r²SCAN gives the iridium interstitial (Ir(i)) in α-Al2O3 [R-3c, no. 167] (spin magnetic moments of 0 and 1 μB in charge states -1 and -2, respectively) (remark: the same atoms are lower as another defect; one vibration describes it poorly; such barriers missed their lab check, and real ones can be far lower) a classical capture barrier from the configuration-coordinate curves (electron capture at charge -1) of 0.54 eV. r2SCAN+rVV10 gives H2S adsorbed on amorphous Si2N2O with 1.7 NH2, 3.4 OH and 3.4 NH per nm² (coverage 0.85 per nm², intact) (remark: one small patch, and a learned potential made the glass; the surface is metastable, as it has a lower form) a net Bader charge on the adsorbate of 0.00 e and a vacuum level shift on adsorption of 0.25 eV. RPBE gives SiH4 adsorbed on Mo(110)-(2×1)-O with 0.5 ML O in threefold hollows (coverage 0.89 per nm², reacted: split into SiH3 (on O) and H (on Mo), 1 Si-H bond opened) (remark: not checked against measurements; other products may be lower) a reactive adsorption energy from the gas (negative if exothermic) of -0.51 eV. optB88-vdW//r2SCAN+rVV10 gives the reaction [C5H13O2Si]* + Ru(chd)(CO)3 → [C5H13O2Si]Ru(chd)(CO)2* + CO (Ru(chd)(CO)3 = tricarbonyl(1,3-cyclohexadiene)ruthenium) at a full inhibitor layer of trimethoxy(propyl)silane (bound by Si(nPr)(OMe)3 + H* → SiC5H13O2* + CH4O; 2.8 per nm²) on amorphous SiO2 with 4.1 OH per nm² (1.45 nm² cell) (remark: not checked against measurements; one patch of a glass that a learned potential made; the slab has a lower form) a reaction energy (from the separated reactants to the adsorbed products) of 0.84 eV and a reaction energy (from the separated reactants to the separated products) of 1.02 eV. r²SCAN gives a Zn atom (bonded to 5 O at 1.89 to 2.33 Å) in amorphous InGaZnO4 cooled from the melt at 3 K/ps (undefected host, quenched structure no. 5) (remark: such values missed their lab check; a learned potential made the glass) a quadrupole coupling C_Q of ⁶⁷Zn of -31.3 MHz and a field-gradient asymmetry η of 0.45. r2SCAN+rVV10 predicts that the perovskite phase of LaAlO3 ((001) film at +2% biaxial strain, space group Imma, pseudocubic axes a ≤ b) (remark: this method missed its lab check; r2SCAN+rVV10 missed a lab check of how strain shifts anatase's soft mode) has a soft-mode frequency along a of 153 cm-1, a soft-mode frequency along b of 153 cm-1, a soft-mode frequency along c of 174 cm-1, a soft-mode share of the ionic permittivity along a of 0.47, a soft-mode share of the ionic permittivity along b of 0.46 and a soft-mode share of the ionic permittivity along c of 0.80. rev-vdW-DF2 predicts that Ti(cyclo[CCHCHCHCH])(N(CH3)2)3 adsorbed on Si-terminated C54-TiSi2(111) (remark: the surface itself rearranges) has a net Bader charge on the adsorbate of -0.84 e, a work function change on adsorption (one adsorbate per 1.82 nm²) of -1.41 eV and a highest harmonic wavenumber of the adsorbate of 3139 cm-1. LDA + Kubo-Greenwood on PBEsol geometries gives Cl randomly substituted for N in N1 Ta2 [P-3m1, no. 164] (12.1 defects per 100 lattice sites, i.e. 36% of the N sublattice, static lattice, directionally averaged) (remark: not checked against measurements; the lattice partly rebuilt itself on relaxing; a cell changed shape, which a film might not allow; not fully relaxed) a residual resistivity of 157 μΩ cm and a residual resistivity per defect concentration of 13 μΩ cm per % of sites. r2SCAN+rVV10 gives CH3F on freestanding 1L-MoS2 (molecular adsorption, coverage 0.72 nm⁻²) a net Bader charge on the adsorbate of -0.01 e and a vacuum level shift on adsorption of -0.20 eV. ωB97X-D3(BJ) predicts that the gas-phase reaction CH3CH2SH + Si(O)(OSiH3)3 → CH3CHSH + Si(OH)(OSiH3)3 (second reactant: a molecular model of a non-bridging oxygen, which is an Si-O radical; surface modeled: silica) has a O-H distance (new bond in the second product) of 0.96 Å, a O-H Mayer bond order (new bond in the second product) of 0.93 and a Hirshfeld charge on the O at the reaction site in the second product of -0.31 e. harmonic transition-state theory on rev-vdW-DF2 gives the reaction CO2* → CO* + O* on Ru(10-15) (remark: this method missed its lab check on barriers) a log10 of the forward rate constant in s⁻¹ (200 °C) of 7.7, a log10 of the forward rate constant in s⁻¹ (300 °C) of 8.6, a log10 of the forward rate constant in s⁻¹ (400 °C) of 9.3, a log10 of the backward rate constant in s⁻¹ (300 °C, per site at unit coverages) of -0.4 and a log10 of the reaction probability per collision from the gas (300 °C) of 0.0. r2SCAN+rVV10 predicts that the band of the symmetric B-H stretch of BH2 bonded to two Si (one mode per cell) at the reacting site after the step B2H6(g) → BH3* + BH3(g) (at the two atoms of one dimer (bare Si and bare Si)) on otherwise H-covered Si(001)-2×1 (2.4 nm² cell) (remark: not checked against measurements; this method's intensities are noisy on Si and Ge, and weak ones by twofold or more; the product may have lower forms) has an infrared intensity (per cell, field normal to the surface) of 29 km/mol. rev-vdW-DF2 predicts that Al(CH3)Cl2 on Rh(111) has a zero-point energy change on adsorption of 0.01 eV, a net Bader charge on the adsorbate of 0.24 e, a work function change on adsorption (one adsorbate per 1.01 nm²) of -0.09 eV and a highest harmonic wavenumber of the adsorbate of 3025 cm-1. r2SCAN+rVV10 predicts that an antiparallel HfS2/GaS heterobilayer with AbbA BaC stacking (HfS2 on top) (stacking order: bottom → top, anions: uppercase, in-plane lattices: strained to match) (remark: not checked against measurements) has a valence band maximum relative to the vacuum above (at 0.20 of the way from Γ to K) of -6.360 eV, a share of the valence band maximum on layer 1 from the bottom of 89 %, a share of the valence band maximum on layer 2 from the bottom of 11 %, a conduction band minimum relative to the vacuum above (at M) of -5.155 eV, a share of the conduction band minimum on layer 1 from the bottom of 1 % and a share of the conduction band minimum on layer 2 from the bottom of 99 %. ωB97M-V//ωB97X-D3(BJ) gives the gas-phase dissociation Ru(OAc)⁺ → Ru⁺ + OAc (remark: not checked against measurements; an atom's spin-orbit lowering may be too small) a dissociation energy at 0 K of 3.42 eV. optB88-vdW//rev-vdW-DF2 predicts that H loss from cyclo[CH2CH2CH2CH2CH2CH2]* to the surface, giving cyclo[CH2CH2CH2CH2CH2CH]* + H*, on N/Ti-terminated TiN(100) (remark: not checked against measurements) has a reaction energy (each species adsorbed separately) of 1.00 eV. LDA on PBEsol geometries predicts that Pd randomly substituted for Al in Al3 Pd2 [P-3m1, no. 164] (concentration 10% on the aluminum sublattice, 6.0 per 100 sites overall) has a density of states at the Fermi level of 0.32 states/(eV atom). rev-vdW-DF2//r2SCAN+rVV10 predicts that the reaction MoO2Cl2 → MoO2Cl* + Cl* on hydroxylated monoclinic ZrO2(-111), with 4.5 bridging OH per nm² (1.33 nm² cell) (remark: not checked against measurements; other bonds change too) has a reaction energy (from the separated reactants to the adsorbed products) of -2.14 eV. r²SCAN predicts that palladium in place of an tantalum atom in amorphous Ta4N5 (mean value over the sites sampled) (remark: not checked against measurements; a learned potential made the glass; sites were chosen for an easy hop of the host's atom) has a barrier to hop into a neighbouring Ta vacancy of 0.84 eV. r2SCAN-D4//ωB97X-D3(BJ) gives gaseous PtI3 (name: platinum triiodide) (remark: not checked against measurements; probably a little low, as the bonds to iodine come out too short) a vertical electron affinity of 3.32 eV. one-shot HSE06 on r2SCAN+rVV10 orbitals and geometries predicts that a free-standing (11-20) film of 10 cation layers cut from wurtzite (P63mc) AlN (at +2% biaxial strain, bare) (remark: this method missed its lab check; the k-mesh can miss a band edge) has an ionisation energy (from the bulk band edge, mean of both faces) of 6.89 eV. HSE06 on r2SCAN+rVV10 geometries predicts that wurtzite GaN doped with 16.7% Nd on the cation sites (fully relaxed Ga40Nd8N48 supercell, one special quasi-random structure) (remark: this method missed its lab check; 4f levels left out) has a theoretical band gap (counting any defect levels) of 2.83 eV. r²SCAN predicts that wurtzite Al0.67Sc0.33N doped with 8.33% Ga on the cation sites ((0001) film, in-plane biaxial strain -1%, a single quasi-random Al28Sc16Ga4N48 configuration) (remark: not checked against measurements) has a longitudinal sound speed along c at open circuit of 8.74 km/s. CCSD(T)//ωB97X-D3(BJ) predicts that the gas-phase dissociative ionization e⁻ + SiCl2(NMe2) → SiCl(NMe2) + Cl⁺ + 2 e⁻ (remark: not checked against measurements) has a thermochemical threshold energy at 0 K of 15.50 eV. RPBE//rev-vdW-DF2 gives the dissociation of adsorbed CH2OH into adsorbed HCHO and H on the Al/Co-terminated CoAl(110) surface an activation barrier from the adsorbed reactant of 0.65 eV. HISS predicts that a fluorine–vacancy defect pair (F(N)–V(Ga)) in Ga1 N1 (spin magnetic moments of 2 and 1 μB in charge states +1 and 0, respectively) (remark: the spin is unsure; such values missed their lab check) has a relaxation energy (charge +1, from the geometry of charge 0) of 0.71 eV, a Huang Rhys factor (charge +1, from the geometry of charge 0) of 17, an effective phonon energy (charge +1, along the +1/0 configuration coordinate) of 37 meV, a relaxation energy (charge 0, from the geometry of charge +1) of 0.75 eV, a Huang Rhys factor (charge 0, from the geometry of charge +1) of 17 and an effective phonon energy (charge 0, along the +1/0 configuration coordinate) of 40 meV. scalar-relativistic ωB97M-V predicts that a pair of neutral P and Mo atoms in vacuum (head-on impact, CM-frame energies, lowest electronic state obtained) (remark: not checked against measurements) has a distance of closest approach (at 1 eV) of 1.676 Å, a distance of closest approach (at 3 eV) of 1.613 Å, a distance of closest approach (at 10 eV) of 1.470 Å, a distance of closest approach (at 30 eV) of 1.273 Å, a distance of closest approach (at 100 eV) of 1.015 Å and a distance of closest approach (at 300 eV) of 0.773 Å. r2SCAN-D4//ωB97X-D3(BJ) gives the gas-phase dissociative electron attachment e⁻ + Et2O → CH3CHOCH2CH3 + H⁻ (parent molecule: diethyl ether) (remark: not checked against measurements) a thermochemical threshold energy at 0 K of 3.09 eV. r2SCAN+rVV10 gives Mg and Ti co-doped wurtzite AlN (8.33% and 8.33% of cation sites, respectively) ((0001) film, in-plane biaxial strain -1%, a single quasi-random Al40Mg4Ti4N48 configuration) (remark: not checked against measurements) a longitudinal sound speed along c at open circuit of 10.48 km/s. B2GP-PLYP-D3(BJ)//ωB97X-D3(BJ) gives the gas-phase dissociative ionization e⁻ + WF5(NHtBu) → WF4(NHtBu) + F⁺ + 2 e⁻ (remark: not checked against measurements) a thermochemical threshold energy at 0 K of 21.79 eV. HSE06 on r2SCAN geometries gives the nearest metal to an H on metal at interstitial H (charge -1) in amorphous In-Ga-O with In:Ga = 1:1 (remark: such values missed their lab check; a learned potential made the glass; some sites include a lasting rearrangement of the glass; most sites probably have a lower form) a size of the quadrupole coupling C_Q of ⁷¹Ga (mean over 10 sites where that is Ga) of 19.1 MHz, a size of the quadrupole coupling C_Q of ⁷¹Ga (lowest of 10 sites where that is Ga) of 10.9 MHz, a size of the quadrupole coupling C_Q of ⁷¹Ga (highest of 10 sites where that is Ga) of 25.5 MHz, a scatter (1σ) of the size of the quadrupole coupling C_Q of ⁷¹Ga (over 10 sites where that is Ga) of 4.8 MHz, a size of the quadrupole coupling C_Q of ⁷¹Ga (mean over the 4 sites where it's bonded to 3 O and 1 H) of 18.9 MHz and a size of the quadrupole coupling C_Q of ⁷¹Ga (mean over the 5 sites where it's bonded to 4 O and 1 H) of 19.4 MHz. RPBE//rev-vdW-DF2 gives MoF2* + H* → MoF* + HF* on Si-terminated Mo3Si(110) (remark: the saddle is only one stage's, and another may be higher; DFT didn't follow the whole path) an activation barrier from the separately adsorbed reactants of 1.08 eV.